Simulation summary

Calculations on technetium substituting for gallium in β-gallium oxide (charge +2, spin 1, on the Ga site with 6 O at a mean 2.00 Å, about C1 symmetry, nucleus: Ga with 4 O at 1.82 to 1.87 Å, 3.39 Å from the atom with the most spin) with PBEsol on HSE06 geometries (remark: the isotropic part lacks core polarization) yield an isotropic ⁶⁹Ga hyperfine coupling a of 30.7 MHz and an axial ⁶⁹Ga hyperfine coupling b (A∥ = a + 2b) of 2.28 MHz.
Calculations on a calcium–boron defect pair (Ca_{Ga}–B_{Ga}) in wurtzite gallium nitride (charge 0, spin 1/2, about Cs symmetry, nucleus: Ga with 4 N at 1.93 to 1.96 Å, 1.96 Å from the atom with the most spin) with PBEsol on HSE06 geometries (remark: the isotropic part lacks core polarization) yield an isotropic ⁶⁹Ga hyperfine coupling a of -78.0 MHz and an axial ⁶⁹Ga hyperfine coupling b (A∥ = a + 2b) of 3.06 MHz.
Calculations on a hydrogen–oxygen defect pair (H_{i}–O_{As}) in zinc-blende gallium arsenide (charge +1, spin 1/2, about Cs symmetry, nucleus: Ga with 4 As at 2.45 to 2.46 Å, 3.95 Å from the atom with the most spin) with HSE06 (remark: this charge is never the stable one; the isotropic part lacks core polarization) yield an isotropic ⁶⁹Ga hyperfine coupling a of 88.6 MHz and an axial ⁶⁹Ga hyperfine coupling b (A∥ = a + 2b) of 5.59 MHz.
Calculations on a zinc–zinc defect pair (Zn_{Ga}–Zn_{Ga}) in zinc-blende gallium phosphide in F-43m, cubic (charge -1, spin 1/2, about C2v symmetry, nucleus: Ga with 4 P at 2.34 to 2.37 Å, 4.5 Å from the atom with the most spin, mean of 4 alike) with DD-PBE0 on HSE06 geometries (remark: probably depends on the cell's size; the isotropic part lacks core polarization) yield an isotropic ⁶⁹Ga hyperfine coupling a of -15.5 MHz and an axial ⁶⁹Ga hyperfine coupling b (A∥ = a + 2b) of -0.49 MHz.